First-principles data

| Crystal | Space group | Case | Method | Result |
|---|---|---|---|---|
| Co2NiAl | P4/mmm | under uniaxial strain of -3% in the [110] direction | PET-OMat-S (machine-learned potential) | minimum optical phonon frequency ω_min at the Γ point (imaginary modes negative) 175.6 cm-1 |
| MoCo8 | I4/mmm | - | GGA-PBEsol | compression modulus 250 GPa |